PBEsol ΔSCF on r2SCAN+rVV10 geometries predicts that a surface Ru atom (bonded to O and 9 Ru, and to C of the adsorbate; 1.1 Å below the adsorbate-free surface's top heavy atom; one of 2 alike) beside intact adsorbed CH2 on Ru(0001) surface with a 1/4 ML p(2×2) oxygen adlayer in hcp hollow sites (surface coverage 0.99 nm⁻²) has a core-level Ru 3d5/2 binding energy (from the Fermi level, calibrated to one measured line) of 280.12 eV and a core-level Ru 3d5/2 binding-energy shift (relative to the substrate's own line) of 0.12 eV.